Computed values

Formula, Space group, Functional, Vibrationally corrected PBEsol equilibrium volume at 300 K [Å³ per atom]
L12 Al₃Sc, Pm-3m, "PBEsol, at 300 K with vibrations", 17.12